Simulation summary

[r2SCAN] Sc4RhNi2Ga (R-3m): electronic density of states near the Fermi level (within about 0.2 eV) = 0.572 states/eV per atom
[MS-PBEl] Fe₆BSi₂ (P6̄2m): electronic density of states near the Fermi level (within about 0.2 eV) = 0.429 states/eV per atom, spin polarization near EF = -39.42 %, maximum local spin moment = 2.302 μ_B
[r2SCAN+rVV10] W₆NiGa (Pm3̄): electronic density of states near the Fermi level (within about 0.2 eV) = 0.521 states/eV per atom
[rMS-RPBEl] Ta₂Nb₂VC₅ (R3m), (0001) biaxial strain, ε = +1.5%: electronic density of states near the Fermi level (within about 0.2 eV) = 0.369 states/eV per atom
[PBEsol] Ti₃Nb₂Cr₂ (C2/m), in the unit cell of Ti₃Nb₂Mo₂: electronic density of states near the Fermi level (within about 0.2 eV) = 1.446 states/eV per atom
[r2SCAN] CrAu₇ (P4/mmm): electronic density of states near the Fermi level (within about 0.2 eV) = 0.274 states/eV per atom, spin polarization near EF = -10.59 %, maximum local spin moment = 3.950 μ_B
[v2-sregTM] Ti₄ZrC₂Se (P6̄m2): electronic density of states near the Fermi level (within about 0.2 eV) = 0.405 states/eV per atom
[r2SCAN] ZnWN₂ (P6₃mc), at p = 5 GPa: electronic density of states near the Fermi level (within about 0.2 eV) = 0.018 states/eV per atom
[HISS] Ta₂W₅ (R3̄m): electronic density of states near the Fermi level (within about 0.2 eV) = 0.286 states/eV per atom
[MS-B86bl] PtPd₂Tl (P4/mmm), (001) biaxial strain, ε = +0.8%: electronic density of states near the Fermi level (within about 0.2 eV) = 0.845 states/eV per atom, average electron speed at the Fermi level = 3.336 10⁵ m/s
[optB86b-vdW] Zr3SiP (Cmcm): electronic density of states near the Fermi level (within about 0.2 eV) = 0.680 states/eV per atom
[r2SCAN] Al3Se4 (R-3m): electronic density of states near the Fermi level (within about 0.2 eV) = 0.169 states/eV per atom
[r2SCAN+SOC] Ta₅Mn₄Ni (P4/mmm): electronic density of states near the Fermi level (within about 0.2 eV) = 0.591 states/eV per atom
[WC] ZnGeH₆ (R3̄): electronic density of states near the Fermi level (within about 0.2 eV) = 0.125 states/eV per atom
[HSE06] IrAl8 (I4/mmm), at 20 GPa: electronic density of states near the Fermi level (within about 0.2 eV) = 0.345 states/eV per atom
[r2SCAN+rVV10] ordered VSe₁.₅Te₀.₅ (R3m): electronic density of states near the Fermi level (within about 0.2 eV) = 0.146 states/eV per atom, spin polarization near EF = 61.76 %, Hill-averaged shear modulus GH = 24.67 GPa, Hill-averaged Young's modulus = 61.88 GPa, c11 = 128.4 GPa, c12 = 41.26 GPa